Q: What does a learned potential, which relaxed it where DFT didn't give for K2Ba2ZnO4 (space group Ibam)?
A: The MLIP-optimized volume is 18.35 Å^3/atom, the ML-potential formation energy at its own relaxed geometry is -2.091 eV per atom and the ML-potential energy above competing phases at the potential's own optimised structure is 52 meV per atom.

Task: estimate the a learned potential, which relaxed it where DFT didn't result for KNi2MnO6 (space group R-3).
Answer: MLIP-optimized volume 13.18 Å^3/atom, ML-potential formation energy at its own relaxed geometry -1.422 eV per atom and ML-potential energy above competing phases at the potential's own optimised structure 3 meV per atom

Task: estimate the a learned potential, which relaxed it where DFT didn't result for Sc3Te8 (space group R-3).
Answer: MLIP-optimized volume 30.72 Å^3/atom, ML-potential formation energy at its own relaxed geometry -0.854 eV per atom and ML-potential energy above competing phases at the potential's own optimised structure 110 meV per atom